First-principles data

DFT-PBEsol predicts that Ag$_{3}$In$_{2}$GaO$_{6}$ [C2/m, monoclinic] has a volume per atom of 13.7 A^3/atom.
DFT-r2SCAN predicts that AsNO [P3$_{2}$, trigonal] (on the lattice of PNO) has a mean distance to the closest neighbouring atom of 1.714 Å and an average distance from the As site to its 4 nearest neighbors of 1.725 Å.
r2SCAN+rVV10+SOC gives Cu$_{2}$ZnSiSe$_{4}$ (copper zinc silicon selenide) [Pmn2$_{1}$, orthorhombic] (remark: doubtful: it includes the strain energy of another functional's geometry) an enthalpy of formation of -0.47 eV/atom.
AM05 gives beta-cobalt monoaluminide (+1.5% shear strain between [001] and [110]) (remark: without LO-TO splitting) an ω$_{max}$(Γ) of 357 cm⁻¹.
DFT-r2SCAN predicts that Cd$_{4}$SeTe$_{3}$ [Pmm2, orthorhombic] has a lowest optical phonon frequency at Γ (imaginary shown as negative) of 33.60 cm⁻¹, a lattice thermal conductivity (κ$_{xx}$ + κ$_{yy}$ + κ$_{zz}$)/3 at 300 K of 4.394 W m⁻¹ K⁻¹ and a directionally averaged lattice thermal conductivity at 300 K without isotope scattering of 4.443 W m⁻¹ K⁻¹.
DFT (LDA) predicts that ZnPt2In [Cmcm] has an enthalpy of formation of -0.46 eV/atom.
DFT-r2SCAN gives K3RbBr4 [Cmmm] a directionally averaged hole effective mass (harmonic mean) of 1.437 m0.
SCAN predicts that In$_{2}$PAs [P3m1, trigonal] has a volume per atom of 26.8 A^3/atom.